Computed values

Compound; System; Theory; Remark; Infrared intensity (per cell, field normal to the surface) [km/mol]
hydroxylated (101) face of α-cristobalite SiO2 with 4.9 OH nm⁻² present as single silanols; "band of the rock of CH3 bonded to Si (mixed with the antisymmetric Si-C stretch of CH3 bonded to Si; the 2nd highest in wavenumber of 3 such; 2 modes per cell) at the reacting site before the step O-SiMe3* + AlMe2(OiPr) → O-AlMe(OiPr)* + SiMe4 (earlier: SiMe3(NMe2) binds at O-H and loses NMe2 as HNMe2), A_cell = 1.6 nm²"; r²SCAN+rVV10; not checked against measurements; 0.1
clean Si(001)-2×1; "band of the wag of SiH2 bonded to C and Ge (mixed with the rock of CH3 bonded to Si; Si-C stretch of CH3 bonded to Si; one mode per cell) at the reacting site after the step SiH3CH3(g) → SiH2CH3* + H* (at neighbouring atoms of two dimers in one row (bare Si and bare Ge)), 2.4 nm² cell"; DFT (PBEsol); "not checked against measurements; the product may have lower forms"; 7.3
bare Mo(110); "band of the C-C stretch of CH3 bonded to C (mixed with the symmetric N-C stretch of CH bonded to two C and N; the 3rd highest in wavenumber of 3 such; one mode per cell) at the reacting site after the step SiH3(NiPr2) → SiH3* + NiPr2*, 1.1 nm² cell"; DFT (PBEsol); "not checked against measurements; the product may have lower forms"; 2.5
InGaZnO4 (amorphous, surface OH: 6.9 nm⁻²); band of the O-H stretch of OH bonded to Al and Zn (one mode per cell) at the reacting site after the step O-AlCl2* + H2O → O-AlCl(OH)* + HCl (earlier: AlCl3 monomer binds at O-H and loses Cl as HCl), A_cell = 1.2 nm²; DFT (PBEsol); "not checked against measurements; one small patch, and a learned potential made the glass; the product may have lower forms"; 0.6
clean Si0.5Ge0.5(001)-2×1; band of the bend of SiH bonded to two Ge and Si (2 modes per cell) at the reacting site after the step SiH2Cl2(g) → SiHCl2* + H* (at the two atoms of one dimer (bare Si and bare Si)), 2.5 nm² cell; DFT (PBEsol); "not checked against measurements; the product may have lower forms"; 0.9
(OH + H)/AlN(10-10) at full coverage (one OH atop each surface Al, one H atop each surface N); "band of the bend of OH bonded to Al (mixed with the Al-O stretch of OH bonded to Al; one mode per cell) at the reacting site after the step O-H* + Hf(NMe2)4 → O-Hf(NMe2)3* + HNMe2, A_cell = 0.9 nm²"; r²SCAN+rVV10; "not checked against measurements; noisy force constants; the product may have lower forms"; 20
hydroxylated m-HfO2(-111) (2.3 terminal OH and 2.3 μ-OH per nm²); band of the O-H stretch of hydrogen-bonded OH bonded to two Hf (3 modes per cell) at the reacting site before the step O-H* + TaCl5 → O-TaCl4* + HCl, A_cell = 1.3 nm²; rev-vdW-DF2; not checked against measurements; 110
bare GaN(10-10); "band of the antisymmetric N-C stretch of CH3 bonded to N (mixed with the rock of CH3 bonded to N; the higher in wavenumber of 2 such; 2 modes per cell) at the reacting site after the step Hf(NMe2)4 → Hf(NMe2)3* + NMe2*, 1.0 nm² cell"; r²SCAN+rVV10; "not checked against measurements; the product may have lower forms"; 0.6
β-Si3N4(0001) with 6.0 NH2 and 6.0 NH per nm²; band of the rock of NH2 bonded to Si (one mode per cell) at the reacting site after the step N-H* + SiMe3Cl → N-SiMe2Cl* + CH4, 1.5 nm² cell; DFT (PBEsol); "not checked against measurements; the product may have lower forms"; 8.2
bare Ru(0001); "band of the rock of CH3 bonded to three Ru (the higher in wavenumber of 2 such; one mode per cell) at the reacting site after the step AlMe2(OiPr) → AlMe(OiPr)* + Me*, 1.0 nm² cell"; r²SCAN+rVV10; "not checked against measurements; the product may have lower forms"; 0.1
GaAs(110) (bare); band of the antisymmetric C-H stretch of CH3 bonded to Si (6 modes per cell) at the reacting site after the step SiMe3(NMe2) → SiMe3* + NMe2*, A_cell = 1.4 nm²; rev-vdW-DF2; "not checked against measurements; the product may have lower forms"; 12